DFT results

At the r2SCAN on HSE06 geometries level, La on Zr's site next to N on O's site in monoclinic ZrO2 (P21/c) (charge +3, spin 1/2, on the O site with 3 Zr at a mean 2.09 Å, about C1 symmetry, nucleus: O with 4 Zr at 2.11 to 2.29 Å, 2.56 Å from the atom with the most spin) shows an oxygen-17 quadrupole coupling constant (QCC) of -0.89 MHz and an atomic spin population (Voronoi partitioning) of 0.018 electrons.